SrLaCuS3 (space group Pnma), at 300 K
functional: r²SCAN
a-axis lattice thermal conductivity of a single 100 nm grain: 1.6 W m-1 K-1
lattice thermal conductivity along the b axis within a single 100 nm grain: 2.2 W m-1 K-1
lattice thermal conductivity κ_L of an individual 100 nm crystallite along the c axis: 1.4 W m-1 K-1

BaAg4Te3 (space group P4/mmm)
functional: r2SCAN+rVV10
298 K rms displacement ⟨u_c²⟩^(1/2) of silver atoms: 0.234 Å
rms vibrational amplitude of silver in a direction perpendicular to c at 298 K: 0.201 Å
298 K rms displacement ⟨u_c²⟩^(1/2) of barium atoms: 0.204 Å
rms vibrational amplitude of barium in a direction perpendicular to c at 298 K: 0.128 Å
298 K rms displacement ⟨u_c²⟩^(1/2) of tellurium atoms: 0.145 Å
rms vibrational amplitude of tellurium in a direction perpendicular to c at 298 K: 0.183 Å

La2MnCuAs2O2 (space group No. 115), T/K = 300
functional: r²SCAN
remark: metallic, and in good metals electrons carry most of the heat; the lattice part leaves out scattering by electrons, so may be too high
κ_ph: 6.1 W m-1 K-1
κ_L (isotopically pure): 6.1 W m-1 K-1
lattice thermal conductivity of a polycrystal with 100 nm grains: 4.2 W m-1 K-1
thermal diffusivity α (lattice only): 3.0 mm²/s
C_V per unit volume: 2.02 MJ/(m³ K)
heat-capacity-weighted anharmonic linewidth (% of frequency): 1.9

SrHfGeO5 (space group No. 15)
functional: r²SCAN
α_e: 2.41
electron polaron stabilization energy: 145 meV
polaronic electron mass: 0.72 m_e
hole Fröhlich coupling constant: 4.76
hole polaron binding energy: 305 meV
⟨ħω_LO⟩: 58 meV

ZrC5H5Br3 (space group P-1), holes
functional: HSE06 + SOC
thermopower S with 1e+18 carriers/cm³ at 900 K: 722 uV/K
thermopower S with 1e+19 carriers/cm³ at 900 K: 523 uV/K
thermopower S with 1e+20 carriers/cm³ at 900 K: 325 uV/K
thermopower S with 1e+21 carriers/cm³ at 900 K: 130 uV/K

ZnTe (zinc telluride) (space group No. 186)
functional: r²SCAN
n_o: 2.788
refractive index n_c (E ∥ c): 2.793
measured: ZnTe (zincblende, F-43m): refractive index 2.8 (at 1030 nm), refractive index 2.72 (at 2870 nm)

Zn7P10 (space group No. 43)
functional: r²SCAN
computed direct band gap: 1.86 eV

BeO (beryllia) (space group No. 216), hole transport
functional: HSE06 + SOC
thermopower S with 1e+18 carriers/cm³ at 300 K: 688 uV/K
thermopower S with 1e+19 carriers/cm³ at 300 K: 490 uV/K
thermopower S with 1e+20 carriers/cm³ at 300 K: 296 uV/K
thermopower S with 1e+21 carriers/cm³ at 300 K: 124 uV/K

CrB-type niobium monoboride (space group No. 63)
functional: r²SCAN
phonon free energy at 50 K: 74 meV atom⁻¹
phonon free energy at 100 K: 73 meV atom⁻¹
phonon free energy at 200 K: 67 meV atom⁻¹
phonon free energy at 298 K: 55 meV atom⁻¹
phonon free energy at 600 K: -18 meV atom⁻¹
phonon free energy at 1000 K: -170 meV atom⁻¹

TmCuS2 (space group No. 62)
functional: r²SCAN
ε_inf: 7.08
ionic contribution to the dielectric constant: 7.17
index of refraction (n): 2.66
birefringence: 0.173
sub-gap reflectivity R: 0.206
electronic contribution to the polarizability: 12.8 Å³ per formula unit

BiTaO4 (bismuth orthotantalate) (space group No. 30)
functional: r²SCAN
computed nonpolar reference bandgap: 3.22 eV

SnVO4 (space group No. 65)
functional: r2SCAN+U and HSE06
total (electronic + ionic) dielectric constant: 40.6